Compound  Space group  System  Theory  Remark  Classical energy barrier to non-radiative electron capture by the defect in charge state +2 [eV]
sodium orthoplumbate  P-1, no. 2  substitutional Mn impurity at the Pb site  r2SCAN with HSE06 band edges  further charges may be stable  0.60